Compound & Case & Functional & Remark & Log10 of the uptake rate on W(110) over that on SiO2 (150 °C) & Log10 of the uptake rate on W(110) over that on SiO2 (250 °C) & Log10 of the uptake rate on W(110) over that on SiO2 (350 °C) \\
\hline
bare W(110) versus amorphous SiO2 with 4.1 OH per nm² & initial uptake of tetrakis(dimethylamido)zirconium after the inhibitor aniline (100 Pa; a layer with a one-molecule gap in each cell wherever it stays), precursor at 10 Pa & transition-state theory on rev-vdW-DF2//r2SCAN+rVV10 (no better than guessing on published processes) & this method missed its lab check on sticking probabilities; first steps on ideal surfaces, not a film's selectivity; one patch of a glass that a learned potential made; the slab has a lower form; this approach missed its lab check on selectivity; uptake on SiO2 may be too high; uptake on W(110) may be too high & 0.0 & 0.0 & 0.0 \\